Within RPBE ΔSCF on r²SCAN+rVV10 geometries, a surface Ni atom (bonded to 4 Si, and to In of the adsorbate; 0.1 Å below the adsorbate-free surface's top heavy atom; one of 2 alike) beside reacted InMe3 (split into CH3In (on Ni and Si) and 2 × CH3 (on Si)) on clean (010) face of orthorhombic NiSi (Pnma, shortest axis b) (coverage 0.89 per nm²) (remark: its lab check passed, but had no case like this; the thin slab distorts; the surface is metastable, as it has a lower form; other products may be lower) is found to have a Ni 2p3/2 core-level shift with respect to the substrate line of -0.82 eV.